Simulation summary

InGaZnO4 with an amorphous structure, O atom (neighbours Ga at 1.83 Å (which has 3 O), Ga at 1.92 Å (5 O), Zn at 1.92 Å (4 O); 3.72 Å from the defect) at an O vacancy holding one H (charge 0; as H on metal; the missing O was bonded to 1 Ga and 2 Zn; nearest metals Zn at 1.9 Å, Ga at 1.9 Å, Zn at 2.2 Å, Ga at 2.8 Å and Zn at 2.9 Å) by r²SCAN (remark: not checked against measurements; a learned potential made the glass; the structure isn't a minimum in HSE06; this form is never the stable one in HSE06) → Fermi contact coupling A_iso of ¹⁷O -35.3 MHz, ¹⁷O HFC tensor principal value of least magnitude -20.0 MHz, ¹⁷O hyperfine coupling A_yy (intermediate-magnitude principal value) -20.5 MHz, ¹⁷O hyperfine principal value (largest in magnitude) -65.5 MHz
cubic NiSi2 (Fm-3m, No. 225), suspended 1.05 nm diameter [100]-oriented nanowire, 36-atom Ni12Si24 repeat unit by r²SCAN (remark: this method missed its lab check on elements' work functions) → work function 4.54 eV
a 3-atom Au cluster on bare β-Si3N4(0001), unreacted with the surface by r²SCAN+rVV10 (remark: this method missed its lab check; the surface is metastable, as it has a lower form; the flat form isn't level) → energy of the heaped or upright form less the flat-lying form 0.85 eV
Si dangling bond (backed by two Si and one Ge) with N in place of the Si near the interface of HfO2/SiO2 on Si0.75Ge0.25(001) strained to Si, depth 0.5 Å in Si0.75Ge0.25 from interface 1, upper Si0.75Ge0.25(001)/SiO2 interface by r²SCAN (remark: one site in one model; not checked against measurements) → passivation reaction energy (negative if exothermic) exchanging atoms with N2 molecules and Si (Fermi level at mid-gap of Si0.75Ge0.25) -0.19 eV
the reaction Rh(acac)(cod)* → Rh(cod)* + acac* on Rh(211), acac: acetylacetonate, cod: 1,5-cyclooctadiene by harmonic transition-state theory on RPBE//rev-vdW-DF2 (remark: DFT didn't follow the whole path) → log10 of the rate constant of the forward reaction in s⁻¹ at 200 °C 11.6, log10 of the rate constant of the forward reaction in s⁻¹ at 300 °C 11.9, log10 of the rate constant of the forward reaction in s⁻¹ at 400 °C 12.1, base-10 logarithm of the per-site reverse rate constant in s⁻¹ at 300 °C and unit coverages -3.2, log10 of the reaction probability per gas-surface collision at 300 °C -8.4
Nb7B6C3 (Cmmm), r2SCAN structure, axes a < c < b by PBEsol → areal ballistic conductance for transport normal to the (111) plane 0.365 ×10¹⁵ S/m²
Sb on Sn's site in free-standing monolayer SnS (puckered) by HSE06 (remark: the defect holds the carrier little better than the perfect sheet does; an unsure charge correction; such values missed their lab check) → double acceptor level (-/2-) above E_v 2.68 eV, double acceptor level (-/2-) below E_c -0.45 eV, defect level ε(-1/-2) with respect to the vacuum level -2.53 eV
amorphous In-Ga-Zn oxide (In:Ga:Zn = 5:1:6), O atom (bonded to 1 In and 3 Zn; 3.60 Å from the defect) at interstitial H (charge -1; as a hydroxyl; nearest metals Zn at 2.4 Å, Zn at 2.5 Å, Zn at 2.5 Å, Ga at 2.7 Å and In at 2.8 Å) by HSE06 on r²SCAN geometries (remark: such values missed their lab check; a learned potential made the glass; it may ionize in a larger cell; metals trap two of the electrons, and in HSE06 such forms are almost never as stable as charge +1; includes a lasting rearrangement of the glass) → oxygen-17 quadrupolar coupling C_Q 1.77 MHz
tetragonal (P42/nmc) ZrO2 with S on 3.12% of the anion sites, relaxed lattice, Zr32O62S2 simulation cell by r²SCAN+rVV10 (remark: not checked against measurements; the tetragonal cell is distorted, and is tetragonal only on average) → B_H 177 GPa, VRH shear modulus 54 GPa
gas-phase reaction OsCp2 + HF → OsCpF + CpH by transition-state theory on ωB97M-V//PBE0-D3(BJ) (remark: not checked against measurements; the saddle lies below the separated products; the barrier from the reactants' complex may be much higher) → common logarithm of the pseudo-unimolecular rate constant in s⁻¹ at 200 °C with the co-reactant at 100 Pa -18.2, common logarithm of the pseudo-unimolecular rate constant in s⁻¹ at 300 °C with the co-reactant at 100 Pa -14.3, common logarithm of the pseudo-unimolecular rate constant in s⁻¹ at 400 °C with the co-reactant at 100 Pa -11.6
orthorhombic NiSi (Pnma, No. 62), substitutional vanadium impurity at the nickel site by PBEsol + defect scattering theory (remark: not checked against measurements) → direction-averaged residual resistivity per atomic percent in the dilute limit 29.9 μΩ cm per at.%
the gas-phase reaction RuCl2(CO)3 → RuCl(CO)3 + Cl by ωB97M-V//PBE0-D3(BJ) in PySCF (remark: not checked against measurements) → ΔH_rxn at 298 K 284.1 kJ mol⁻¹
cubic Al (Fm-3m, No. 225), substitutional Ir solute on the Al site at a coherent (111) twin boundary, vs. its position in the bulk host by PBEsol on rescaled r²SCAN geometries (VASP) (remark: not checked against measurements) → site energy ΔE in a hexagonal (ABA) stacking environment, 0.0 Å from the central plane of the planar defect 0.006 eV, E_site at d = 2.3 Å from the fault center (cubic layer) 0.177 eV, E_site at d = 4.6 Å from the fault center (cubic layer) -0.028 eV
intermediate of the gas-phase ligand exchange MoH2Cp2 + AlH3 → MoH3Cp + AlH2Cp, singlet spin state, old bonds retained alongside the new by PW6B95-D3(BJ)//ωB97X-D3(BJ) (remark: not checked against measurements) → enthalpy change from the free reactants at 298 K 6.7 kJ mol⁻¹
Sc-doped wurtzite GaN with Sc on 16.7% of cation sites, (0001) film, 0% biaxial strain, Ga40Sc8N48 SQS cell, homogeneous polarization switching via the h-BN-like structure by LDA (remark: not checked against measurements) → ferroelectric switching energy barrier 443.6 meV per formula unit, ΔE between final and initial polarization states, E_final − E_initial, with dopants kept on their original sites 0.3 meV per formula unit
amorphous In-Ga-Zn oxide (In:Ga:Zn = 3:1:2), O atom (bonded to 1 In, 1 Ga and 2 Zn; 3.94 Å from the defect) at an O vacancy holding one H (charge -1; as H on metal; the missing O was bonded to 4 In; nearest metals In at 1.9 Å, In at 2.0 Å, In at 2.3 Å, In at 2.3 Å and Ga at 3.5 Å) by HSE06 on r²SCAN geometries (remark: such values missed their lab check; a learned potential made the glass; metals trap two of the electrons, and in HSE06 such forms are almost never as stable as charge +1) → oxygen-17 quadrupolar coupling C_Q -2.65 MHz